DFT results

When Ru on Zn's site in wurtzite ZnO in P63mc (charge +3, spin 1/2, about Cs symmetry, nucleus: Zn with 3 O at 1.89 to 1.96 Å, 3.12 Å from the atom with the most spin) is calculated with PBEsol on HSE06 geometries (remark: the isotropic part lacks core polarization), the isotropic part of the zinc-67 hyperfine coupling is 9.78 MHz and the ⁶⁷Zn anisotropic hyperfine constant b (A∥ = a + 2b) is 0.75 MHz.